AlGa2BAs4 [Pm, no. 6] (at 3 GPa) was studied in PET-OMat-S (machine-learned potential), where its average volume per atom equals 20.2 Å3/atom. TiGdO2S [P4/mmm, no. 123] was studied in PBE, where its magnetic moment equals 1.34 μB per atom.